DFT results

crystal; symmetry; method; computed band gap (including any spin-orbit correction) minus the self-trapped electron level depth [eV]
MgHfO3; R-3; derived from HSE06, and from the study of self-trapping (r2SCAN, with the carrier's self-interaction removed), with any spin-orbit correction; 4.74
srilankite ZrTi2O6; -; derived from HSE06, and from the study of self-trapping (r2SCAN, with the carrier's self-interaction removed), with any spin-orbit correction; 3.73
RbMoSbO6; Ima2; derived from HSE06, and from the study of self-trapping (r2SCAN, with the carrier's self-interaction removed), with any spin-orbit correction; 2.41
O4 Sn1 Ti1; No. 65; derived from HSE06, and from the study of self-trapping (r2SCAN, with the carrier's self-interaction removed), with any spin-orbit correction; 2.41
aluminium molybdate (Al2Mo3O12); No. 60; derived from HSE06, and from the study of self-trapping (r2SCAN, with the carrier's self-interaction removed), with any spin-orbit correction; 3.35
Hf2 O7 Sr3; No. 68; derived from HSE06, and from the study of self-trapping (r2SCAN, with the carrier's self-interaction removed), with any spin-orbit correction; 3.89
K1 Na1 O3 Ti1; No. 15; derived from HSE06, and from the study of self-trapping (r2SCAN, with the carrier's self-interaction removed), with any spin-orbit correction; 3.54
BaV2O6; C222; derived from HSE06, and from the study of self-trapping (r2SCAN, with the carrier's self-interaction removed), with any spin-orbit correction; 2.74
Ba3 N2 O12 Si6; No. 147; derived from HSE06, and from the study of self-trapping (r2SCAN, with the carrier's self-interaction removed), with any spin-orbit correction; 3.68
Bi1 La3 O6; No. 199; derived from HSE06, and from the study of self-trapping (r2SCAN, with the carrier's self-interaction removed), with any spin-orbit correction; 1.20
O8 Sn1 Ti3; No. 65; derived from HSE06, and from the study of self-trapping (r2SCAN, with the carrier's self-interaction removed), with any spin-orbit correction; 2.53
BNT (NaBiTi2O6); No. 146; derived from HSE06, and from the study of self-trapping (r2SCAN, with the carrier's self-interaction removed), with any spin-orbit correction; 2.94